At the DFT (r2SCAN) level, trigonal Ti$_6$Ge$_2$C (P$\bar{3}$m1) shows a net magnetization of 0.00 μB/atom.

According to DFT (r2SCAN), the (102) face of tetragonal CuBe$_2$GaS$_4$ (I$\bar{4}$2m) has a surface formation energy of 0.62 J/m^2.